Relaxed structures from a DFT study of Li on Zn's site next to Li on Zn's site in ZnSe (F-43m)

They can include metastable forms, forms that only their symmetry keeps from distorting, and reference structures, such as a clean host or a free molecule. Many lattices were held, and may come from another functional. Learned potentials proposed many of the starting structures, and made any amorphous part.

A supercell with the defect (2 Li, 108 Se and 106 Zn atoms), relaxed in r2SCAN:
216
Lattice="0 16.9995 0 -16.9995 0 0 0 0 16.9995" pbc="T T T"
Zn -11.346 0.003 0.002
Zn -14.184 2.803 0.022
Zn -8.497 2.834 0.007
Zn -11.333 5.663 0.003
Zn -14.171 8.496 0.002
Zn -8.543 8.521 0.013
Zn -2.837 8.535 0.02
Zn -11.351 11.342 0.005
Zn -5.692 11.314 0.02
Zn -16.997 11.358 0.002
Zn -8.508 14.164 0.013
Li -16.972 16.887 0.026
Zn -5.678 16.955 0.021
Zn -5.756 5.801 0.09
Zn -2.868 14.117 0.061
Se -15.621 1.424 1.38
Se -9.919 1.421 1.415
Se -4.255 1.423 1.397
Se -12.753 4.249 1.407
Se -1.425 4.221 1.382
Se -7.099 4.264 1.435
Se -15.586 7.069 1.413
Se -9.929 7.081 1.427
Se -12.759 9.917 1.42
Se -7.108 9.905 1.438
Se -1.406 9.932 1.432
Se -15.586 12.776 1.413
Se -9.932 12.752 1.425
Se -12.769 15.594 1.407
Se -7.11 15.575 1.449
Se -1.472 15.566 1.406
Se -4.246 7.132 1.461
Se -4.28 12.692 1.462
Zn -14.209 0.037 2.791
Zn -8.519 0.002 2.844
Zn -16.978 2.804 2.816
Zn -11.346 2.833 2.83
Zn -5.661 2.833 2.826
Zn -2.83 5.649 2.816
Zn -14.167 5.653 2.832
Zn -16.997 8.496 2.828
Zn -11.344 8.504 2.835
Zn -8.516 11.34 2.843
Zn -14.18 11.353 2.819
Zn -11.356 14.182 2.824
Zn -5.672 14.155 2.844
Zn -0.043 14.201 2.801
Zn -2.824 16.978 2.812
Zn -8.518 5.671 2.853
Zn -5.681 8.52 2.872
Zn -2.833 11.321 2.866
Se -12.76 1.415 4.239
Se -7.085 1.422 4.248
Se -1.422 1.415 4.24
Se -15.593 4.249 4.247
Se -4.249 4.247 4.244
Se -12.751 7.077 4.248
Se -1.414 7.064 4.238
Se -15.579 9.917 4.24
Se -12.755 12.755 4.244
Se -15.592 15.594 4.231
Se -9.922 4.243 4.258
Se -7.09 7.077 4.269
Se -9.923 9.913 4.257
Se -4.252 9.909 4.286
Se -7.095 12.748 4.264
Se -1.414 12.759 4.254
Se -9.928 15.583 4.256
Se -4.264 15.592 4.251
Zn -2.82 2.835 5.65
Zn -16.994 11.341 5.648
Zn -14.175 14.182 5.644
Zn -16.998 0.004 5.654
Zn -11.344 0.007 5.656
Zn -5.674 -0.001 5.659
Zn -14.169 2.833 5.653
Zn -8.493 2.835 5.669
Zn -16.997 5.663 5.667
Zn -11.336 5.664 5.664
Zn -5.664 5.656 5.67
Zn -14.164 8.504 5.655
Zn -8.506 8.501 5.676
Zn -2.835 8.465 5.664
Zn -11.339 11.341 5.661
Zn -5.676 11.337 5.674
Zn -8.506 14.171 5.669
Zn -2.829 14.184 5.653
Se -1.414 9.91 7.045
Se -15.584 1.421 7.081
Se -9.919 1.423 7.08
Se -4.242 1.417 7.074
Se -12.741 4.242 7.078
Se -7.069 4.236 7.103
Se -1.416 4.246 7.088
Se -15.572 7.08 7.07
Se -9.911 7.072 7.089
Se -4.249 7.058 7.1
Se -12.742 9.913 7.076
Se -7.084 9.911 7.093
Se -9.915 12.75 7.084
Se -4.241 12.75 7.07
Se -15.574 12.752 7.067
Se -12.743 15.583 7.071
Se -7.081 15.588 7.092
Se -1.414 15.594 7.091
Zn -14.156 0.002 8.48
Zn -8.519 0.003 8.481
Zn -2.81 0.038 8.494
Zn -16.993 2.833 8.502
Zn -11.331 2.835 8.506
Zn -5.618 2.834 8.496
Zn -2.824 5.648 8.518
Zn -14.146 5.671 8.482
Zn -8.494 5.662 8.506
Zn -16.986 8.52 8.457
Zn -11.324 8.501 8.494
Zn -5.668 8.49 8.5
Zn -14.156 11.34 8.483
Zn -8.499 11.332 8.501
Zn -2.831 11.307 8.468
Zn -5.656 14.145 8.475
Zn -16.987 14.164 8.492
Zn -11.33 14.171 8.494
Se -12.751 1.422 9.915
Se -7.072 1.431 9.927
Se -1.404 1.428 9.947
Se -9.896 4.236 9.93
Se -15.565 4.264 9.9
Se -12.73 7.076 9.909
Se -7.074 7.068 9.924
Se -1.417 7.132 9.873
Se -15.56 9.905 9.891
Se -9.906 9.911 9.915
Se -4.258 9.923 9.901
Se -12.734 12.747 9.904
Se -1.4 12.704 9.869
Se -7.082 12.76 9.918
Se -4.19 15.546 9.907
Se -15.55 15.574 9.889
Se -9.907 15.588 9.919
Se -4.225 4.216 9.972
Zn -5.954 16.646 11.046
Zn -16.91 5.801 11.244
Zn -11.341 -0.001 11.325
Zn -14.174 2.833 11.339
Zn -11.33 5.655 11.336
Zn -5.652 5.672 11.348
Zn -14.128 8.519 11.318
Zn -8.499 8.489 11.331
Zn -2.828 8.528 11.318
Zn -16.98 11.313 11.308
Zn -11.326 11.336 11.323
Zn -5.668 11.333 11.332
Zn -8.526 14.144 11.344
Zn -2.762 14.088 11.35
Zn -14.155 14.154 11.328
Zn -16.978 16.955 11.321
Zn -8.504 2.834 11.381
Zn -2.674 2.944 11.385
Se -15.602 1.422 12.744
Se -12.756 4.247 12.75
Se -1.347 4.485 12.689
Se -4.263 7.13 12.736
Se -12.713 9.907 12.747
Se -7.098 9.923 12.741
Se -1.411 9.925 12.743
Se -15.537 12.691 12.718
Se -4.25 12.73 12.749
Se -1.314 15.471 12.664
Se -12.748 15.591 12.735
Se -9.925 1.416 12.757
Se -7.027 4.215 12.773
Se -15.538 7.132 12.753
Se -9.898 7.057 12.75
Se -9.929 12.749 12.758
Se -7.093 15.545 12.81
Se -3.686 1.674 13.313
Zn -0.015 2.961 14.015
Zn -16.938 14.115 14.131
Zn -8.506 0.037 14.19
Zn -11.35 2.835 14.18
Zn -14.184 5.649 14.169
Zn -8.481 5.647 14.175
Zn -2.826 5.78 14.174
Zn -16.98 8.535 14.162
Zn -11.334 8.465 14.164
Zn -5.681 8.528 14.172
Zn -14.133 11.32 14.166
Zn -8.531 11.307 14.168
Zn -2.817 11.341 14.183
Zn -5.649 14.089 14.237
Zn -11.346 14.183 14.17
Li -2.791 16.496 14.206
Zn -14.187 16.978 14.175
Zn -5.615 2.943 14.326
Se -1.956 1.71 15.043
Se -15.594 15.565 15.526
Se -12.76 1.415 15.577
Se -7.053 1.428 15.595
Se -15.618 4.221 15.574
Se -9.912 4.246 15.583
Se -12.761 7.064 15.584
Se -7.126 7.132 15.582
Se -1.395 7.137 15.604
Se -15.567 9.932 15.593
Se -9.954 9.91 15.585
Se -4.256 9.926 15.589
Se -7.129 12.704 15.599
Se -12.746 12.759 15.585
Se -1.414 12.756 15.584
Se -9.909 15.594 15.586
Se -4.311 4.485 15.652
Se -4.334 15.473 15.684
Zn -2.985 2.961 16.984
Zn -0.009 5.668 16.991
Zn -14.199 14.201 16.957
